According to r²SCAN+rVV10, pyrite-type zinc diselenide has an energy of formation of -0.4 eV/atom.
According to HSE, hexagonal lutetium orthoaluminate [P63cm] has a calculated band gap of 5.6 eV.
According to HSE, triclinic Fe15O16 [P1] has a density of 5.65 g/cm³ and an energy above competing phases of 34 meV/atom.
At the r²SCAN+rVV10 level, trigonal Co2PdTe6 [P-31m] shows a net moment of 0.0 μB/atom.
According to r²SCAN, Cs2AlHF4 [P4/mmm] has a volume of 21 Å³/atom.
According to r²SCAN, orthorhombic ScIrCu [Imma] has an energy of formation of -0.6 eV/atom.
According to HSE06, as a correction to r²SCAN, the (211) surface of cubic lanthanum zirconium oxide [Fd-3m] (remark: a learned potential puts a cut that couldn't be used 0.42 J/m² lower) has an electron affinity by HSE06 of 0.71 eV and an ionisation energy by HSE06 at the most stable face of 6.37 eV.
According to r²SCAN, zircon-type yttrium orthoarsenate has a depth of the self-trapped hole's level of 1.75 eV, a hole self-trapping energy of 0.55 eV and a depth of the level of a hole self-trapped on O of 1.75 eV.